Calculated properties

## MnTaGaC in #164
DFT (PBEsol) results
remark: without LO-TO splitting
top zone-centre optical mode: 714 cm^-1

## Cs2NaGaI4 in P2/m
r2SCAN meta-GGA results
remark: without LO-TO splitting
top zone-centre optical mode: 115 cm^-1

## SiN2 in Pa-3, -2.4% biaxial strain in the (001) plane
DFT (PBEsol) results
remark: without LO-TO splitting
top zone-centre optical mode: 1071 cm^-1

## SrSnP2O8 in C2/m
DFT (PBEsol) results
remark: without LO-TO splitting
top zone-centre optical mode: 1176 cm^-1

## ScZrRuRh in #216
MACE-MPA-0 (machine-learned potential) results
remark: without LO-TO splitting
top zone-centre optical mode: 233 cm^-1

## ScIn2AlN4 in #10
MACE-MPA-0 (machine-learned potential) results
remark: without LO-TO splitting
top zone-centre optical mode: 571 cm^-1

## KRbIn2As2O in Cm
HSE06 hybrid DFT results
remark: without LO-TO splitting
top zone-centre optical mode: 591 cm^-1

## NaBO2 in Cc
r2SCAN meta-GGA results
remark: without LO-TO splitting
top zone-centre optical mode: 1466 cm^-1